## Ag2C3Cs2Si [Pmm2]
r²SCAN+D3(BJ) results
average electron effective mass: 0.58 mₑ

## Al4MgSr [P6/mmm], under uniaxial strain of +1% in the [11-20] direction
PBEsol results
density of states within about 0.2 eV of the Fermi energy: 0.515 states/eV per atom